With r2SCAN+D3(BJ), we obtain for montroydite (HgO) (Pnma) (remark: doubtful) a hole mass (harmonic mean over directions) of 1.242 m_e. With HSE06, we obtain for CdZn2O3 (P3m1) a calculated band gap of 1.1 eV. Calculations on Ru2CoAl3 (P4/mmm) with LDA yield a density of states within about 0.2 eV of the Fermi level of 0.682 states/eV per atom. With vdW-DF2, we obtain for Rh8Cu (I4/mmm) (at 4 GPa) a volume of 15 Å³/atom. With r2SCAN, we obtain for Ti3Ru (Fm-3m) (at 7.5 GPa) a volume of 15 Å³/atom. Calculations on Hf2ZrGe2 (P4/mbm) with r2SCAN+SOC yield a formation energy of -0.8 eV/atom. Measurements on unstrained Bi2Se3 (R-3m) find a density of 7.51 g/cm³ (298 K). With r2SCAN, we obtain for Bi2Se3 (P31c) (-1% biaxial strain in the (10-10) plane) a lattice constant c of 7.395 Å, a density of 7.142 g/cm³, a mean distance to the nearest neighbour of 2.702 Å, a shortest distance from Se to its first shell of neighbours of 2.673 Å, a longest distance from Se to its first shell of neighbours of 3.097 Å and a strain normal to the (10-10) plane of 0.768 %. With rSCAN, we obtain for In3Al3P2As4 (P3m1) (-1.5% biaxial strain in the (0001) plane) a calculated band gap of 1.0 eV. With r2SCAN, we obtain for Co2NiPd (P4/nmm) a density of states within about 0.2 eV of the Fermi level of 0.759 states/eV per atom, a spin polarisation near the Fermi level of -60.79 %, a largest spin moment on one atom of 2.098 μB and an orbital moment of the most magnetic element of 0.097 μB. With PBEsol, we obtain for Fe4Co4N (I4/mmm) (+3.6% shear strain between [110] and [001]) a mean distance to the nearest neighbour of 1.992 Å, a shortest distance from Co to its first shell of neighbours of 1.838 Å and a longest distance from Co to its first shell of neighbours of 3.173 Å. Calculations on SrPb3V2O8 (Amm2) (on the lattice of Ba3SrV2O8) with r2SCAN (remark: doubtful) yield a calculated band gap of 0.0 eV. Calculations on Mn5Au7 (C2/m) with MACE-MPA-0 (machine-learned potential) yield a shear modulus (Hill average) of 35.19 GPa, a Young's modulus (Hill average) of 95.44 GPa, a Poisson's ratio (Hill average) of 0.356, a longitudinal speed of sound in a polycrystal of 3.409 km/s, a transverse speed of sound in a polycrystal of 1.611 km/s and an elastic Debye temperature of 210.4 K. With r2SCAN, we obtain for ZnGeO3 (Amm2) a formation energy of -1.7 eV/atom. With LDA, we obtain for Cr2FeN (P63/mmc) a density of states within about 0.2 eV of the Fermi level of 0.928 states/eV per atom, a shear modulus (Hill average) of 146.2 GPa, a Young's modulus (Hill average) of 381.0 GPa, an elastic constant C11 of 526.2 GPa, an elastic constant C12 of 171.4 GPa and an elastic constant C13 of 229.1 GPa. Calculations on Ta3NbW2Ag2 (Pmm2) (at 3 GPa) with optB88-vdW yield a density of states within about 0.2 eV of the Fermi level of 0.840 states/eV per atom. Calculations on K2MgCoH6 (P-3m1) (at 7.5 GPa) with r2SCAN yield a change in volume of -19.80 %.